## amorphous oxide with a metal composition of In:Ga:Zn = 5:1:6, O atom (bonded to 2 In and 2 Zn; 3.52 Å from the defect) at an O vacancy with one H 2.4 Å away (charge -1; as H on metal; the missing O was bonded to 1 In and 2 Zn; the metals nearest to the vacant site are Zn at 1.5 Å, Zn at 1.6 Å, In at 2.4 Å, Zn at 2.8 Å and Zn at 2.9 Å)
r²SCAN results
remark: not checked against measurements; a learned potential made the glass; it may ionize in a larger cell; metals trap two of the electrons, and in HSE06 such forms are almost never as stable as charge +1; without the cell's charged background, about 0.2 eV higher per unit of positive charge; with the core hole its sign may differ
initial-state O 1s binding energy relative to the average for oxygen in the defect-free film: -0.27 eV
defect-induced initial-state shift in the O 1s binding energy of the same atom: -0.32 eV

## amorphous indium-gallium oxide (1:1 In:Ga), O atom (bonded to 2 In and 1 Ga; to 3 In and 1 Ga without the defect; 3.07 Å from the defect) at an O vacancy (charge +2; the missing O was bonded to 3 In and 1 Ga; nearest metals In at 2.0 Å, In at 2.1 Å, Ga at 2.3 Å, In at 2.5 Å and Ga at 3.3 Å)
HSE06 on r2SCAN geometries results
remark: such values missed their lab check; a learned potential made the glass
C_Q(¹⁷O): 5.37 MHz

## oxidation of the Ga–P bond in the GaP cluster model Ga(OH)2(H2O)-PH2 by Br2 in aqueous solution, 3 further explicit waters, etchant at 1 mol/L, multistep oxidation
ωB97M-V/SMD//B3LYP-D4 results
remark: this method missed its lab check; includes the metal's uptake of water; the metal may hold too few waters
Gibbs energy of the intermediate relative to the separated reactants (with the bond whole and no new group other than water on the metal after the oxidant has split, 25 °C): -164.2 kJ/mol

## clean (10-10) face of beta-Si3N4, etch step CH2F2(g) → CH2F (on 1 N) + F (on 1 Si), with the surface's N-Si parted (CH2F2 breaking its C-F bond), 1.32 nm² cell
r2SCAN+rVV10 results
remark: not checked against measurements
activation energy Ea referenced to the path's starting point: 0.02 eV
saddle-point energy relative to the separated-reactant asymptote: -0.96 eV
Ea,rev: 3.97 eV

## amorphous In-Zn oxide (In:Zn = 1:5), Zn atom (neighbours O at 1.91, 1.95 and 1.99 Å; H at 1.71 Å; nearest metal Zn at 2.82 Å; 1.71 Å from the defect) at an O vacancy holding two H (charge 0; as two H on metals; the missing O was bonded to 4 Zn; nearest metals Zn at 1.7 Å, Zn at 2.0 Å, Zn at 2.1 Å, Zn at 2.6 Å and In at 3.1 Å)
r2SCAN ΔSCF results
remark: not checked against measurements; a learned potential made the glass
XPS chemical shift ΔEb of the Zn 2p level relative to its mean in the defect-free film: 0.17 eV

## (0001) surface of AlN with three fluorine atoms for every four outermost aluminum atoms, surface Al atom (bonded to 3 N, and to O of the adsorbate; 1.8 Å below the adsorbate-free surface's top heavy atom; Al-N 1.86 to 1.88 Å, Al-adsorbate O 1.93 Å) beside intact adsorbed acetylacetone (enol), coverage 1.00 per nm²
HSE06 ΔSCF on r2SCAN+rVV10 geometries results
remark: its lab check passed, but had no case like this; the slab has an unscreened polarization field; the slab's own field lowers the top's lines by roughly 0.55 eV against the substrate's; a bond of the surface opens
Al 2p3/2 chemical shift referenced to the substrate's own Al 2p3/2 line: 0.48 eV

## tetragonal ordered AlSb0.5As0.5 in P-4m2, O_i defect, an ordered alloy
r2SCAN+rVV10 with HSE06 band edges results
remark: a lower state may be missing; such peaks were too low in GaN
photoluminescence peak energy for radiative recombination of a valence-band hole with the defect in charge state -2: 0.65 eV

## amorphous oxide with a metal composition of In:Ga:Zn = 2:1:3, Ga atom (with a share of the trapped electrons; neighbours O at 1.87, 1.90 and 1.93 Å; nearest metal Zn at 2.69 Å; 1.65 Å from the defect) at an O vacancy (charge 0; the missing O was bonded to 1 In, 1 Ga and 1 Zn; nearest metals Ga at 1.7 Å, Zn at 1.7 Å, In at 2.2 Å, In at 3.0 Å and Zn at 3.3 Å)
r²SCAN results
remark: a learned potential made the glass
increase in s-electron count within the atomic sphere relative to the same atom without the defect: 0.09